Calculated properties

When PtCo5Al6 (Cmmm) is calculated with SOGGA, the near-Fermi-level density of states (DOS, window half-width ≈ 0.4 eV) is 0.500 states/eV per atom, the spin polarization near the Fermi level is 21.73 % and the largest single-site spin moment (m_max) is 0.330 μ_B. We ran HSE06+BSE on PO2 (P21/c) and found that its E_b^exc of the direct-exciton ground state is 1.431 eV, its lowest bright exciton energy is 4.867 eV and its refractive index at 589 nm including excitonic effects is 1.859. We ran r2SCAN on Sc4PtAuAg6 (I4mm) and found that its computed bandgap energy is 0.00 eV. We ran r2SCAN on Tl2TeCl4I2 (I4/m) and found that its C13 is 10.77 GPa, its C33 is 28.51 GPa, its C44 is 7.29 GPa, its ν (Hill average) is 0.296, its polycrystalline longitudinal sound velocity is 2.091 km/s and its polycrystalline transverse sound velocity is 1.125 km/s. We ran PBEsol on Cr2TaNbC4 (Cmmm) and found that its magnetic moment is 0.44 μ_B/atom. When MnCu3Te2Se2 (Cmm2) is calculated with SevenNet-l3i5 (machine-learned potential), the formation energy from the elements is -0.22 eV atom⁻¹. When stannite-type CZGeSe (at 0.5 GPa) is calculated with MS2 (remark: doubtful: the gap is so narrow that the bands may be crossed or inverted), the computed bandgap energy is 0.05 eV. In experiments on Cu2ZnGeSe4 (tetragonal) at ambient pressure, the band gap is 1.63 eV. We ran r²SCAN-L on Sr2Pt4Si3 (I-4m2) (-3% biaxial strain in the (100) plane) and found that its near-Fermi-level density of states (DOS, window half-width ≈ 0.2 eV) is 0.593 states/eV per atom.